Computed values

* monoclinic FeTlS2 [C2/m, monoclinic], (100) surface plane, 15.1 Å slab: mBEEF (remark: not the ground state; doubtful) electron work function 4.24 eV
* CrPt2Pd [P4/mmm], neutral Pt-on-Cr antisite, 32-atom cell: HSE06 hybrid DFT near-Fermi-level density of states (DOS, window half-width ≈ 0.4 eV) 0.735 states/eV per atom, spin polarisation in the vicinity of the Fermi level 32.21 %, total spin moment per cell 19.87 μ_B, largest single-site spin moment (m_max) 3.585 μ_B
* rhombohedral PtKF6 [R-3m, rhombohedral]: HSE06 hybrid DFT (remark: doubtful: the cells may be in different spin or electronic states, so their differences needn't come from the stated change) near-Fermi-level density of states (DOS, window half-width ≈ 0.2 eV) 0.748 states/eV per atom
* chalcopyrite GaAgS2 [I-42d, tetragonal], yttrium dopant on a silver site (Y_Ag), 1 of 16 replaced: DFT (PBEsol) (remark: doubtful) substitution energy -0.67 eV
* Mo3Sb [Pm-3n]: DFT (PBEsol) ω_max(Γ) of the simulation cell 245.4 cm⁻¹, ν_VRH 0.311, polycrystalline longitudinal elastic wave velocity v_l 5.980 km s⁻¹, isotropic aggregate V_S 3.133 km s⁻¹, Debye temperature from elastic constants 412.6 K
* trigonal PbSrTe2 [P-31m, trigonal]: LDA (VWN) (remark: doubtful: it includes the strain energy of another functional's geometry) formation energy referenced to the P63/mmc phases of SrTe and PbTe 0.395 meV/atom
* orthorhombic WNbSSe3 [Pmn2_1, orthorhombic], atomically thin sheet, 1L: r2SCAN meta-GGA (remark: doubtful) electron work function 5.63 eV
* RuB2, (110) film, about 7 Å thick, with C for the outermost B: vdW-DF-C09 electron work function 5.52 eV
* rhombohedral Po, (0001) surface plane, 12.6 Å slab: DFT (PBEsol) mean NN distance 3.201 Å, film thickness t from the outermost nuclear positions 10.29 Å, minimum interatomic distance 3.141 Å
* monoclinic Cd2Pb4Te5Se [C2/m, monoclinic]: DFT (PBEsol) formation energy per atom -0.35 eV atom⁻¹
* cubic Pd7Ru [Fm-3m, cubic], neutral interstitial oxygen (O_i), 32-atom host supercell, Ru-rich regime: r2SCAN meta-GGA (remark: doubtful) ΔE_f 0.26 eV
* rhombohedral AlCu3Ag3 [R3m, rhombohedral], palladium dopant on a silver site (Pd_Ag) (site 3 of 3), 1 of 12 replaced: DFT-LDA (remark: doubtful: it includes the strain energy of another functional's geometry) substitution energy -0.43 eV
* monoclinic AlAg [P2_1/m, monoclinic], (001) surface plane, 6.6 Å slab: r²SCAN+D3(BJ)-ATM+SOC (remark: doubtful) near-Fermi-level density of states (DOS, window half-width ≈ 0.2 eV) 0.234 states/eV per atom
* Sn2PtS6 [C2/m], sheet, 2 layers: HSE12 electron effective mass m* 0.63 m0
* tetragonal NiRuSrSi2 [I-4m2, tetragonal], (100) surface plane, 6.0 Å slab: DFT (PBEsol) near-Fermi-level density of states (DOS, window half-width ≈ 0.2 eV) 0.559 states/eV per atom
* tetragonal AlAu4Y5 [P4/mmm, tetragonal], (101) surface plane, 13.9 Å slab: mBEEF (remark: doubtful: it includes the strain energy of another functional's geometry) surface energy γ 1.33 J m-2
* InAlAsSb [Pmn21], (110) surface, 15.0 Å film: optB86b-vdW electron affinity 4.20 eV
* orthorhombic Sr4PSe2 [Cmcm, orthorhombic], tellurium dopant on a phosphorus site (Te_P), 1 of 6 replaced: r²SCAN+SOC near-Fermi-level density of states (DOS, window half-width ≈ 0.4 eV) 0.422 states/eV per atom
* PdNb2Te6, Ir substituting for Nb in a sheet, 1 in 6: r2SCAN meta-GGA a-axis lattice constant 3.604 Å, length of lattice vector b 20.40 Å, vertical height h between the lowest and highest atoms 4.308 Å, ⟨d_NN⟩ (dopant site, 7-fold coordination) 2.747 Å, change in the in-plane area per atom 0.603 %
* monoclinic VMg2I6 [C2/m, monoclinic], atomically thin sheet, 2L: r²SCAN+D3(BJ) magnetic moment per atom 0.33 μB per atom
* cubic CuPt7 [Fm-3m, cubic], antimony dopant on a copper site (Sb_Cu), 1 of 4 replaced: r²SCAN+SOC (remark: doubtful) substitution energy -0.18 eV
* trigonal MoTa2Se4Te2 [P3m1, trigonal], neutral tantalum-on-molybdenum antisite (Ta_Mo), 36-site supercell: HSE12s (remark: doubtful: the cells may differ in a second way, such as a distortion that only some of them made, so their differences needn't come from the stated change) near-Fermi-level density of states (DOS, window half-width ≈ 0.4 eV) 0.440 states/eV per atom
* tetragonal InZn3Pt4Sr2 [P-4m2, tetragonal], tin dopant on an indium site (Sn_In), 1 of 4 replaced: rMS-RPBEl near-Fermi-level density of states (DOS, window half-width ≈ 0.4 eV) 0.354 states/eV per atom
* monoclinic CuYTe2 [P2/m, monoclinic], arsenic dopant on a tellurium site (As_Te) (next to 2 Cu), 1 of 16 replaced: r2SCAN meta-GGA a-axis lattice constant 6.874 Å, length of lattice vector b 4.305 Å, unit cell dimension c 7.476 Å, ⟨d_NN⟩ (dopant site, 2-fold coordination) 2.365 Å, ΔV_atom/V_atom -1.398 %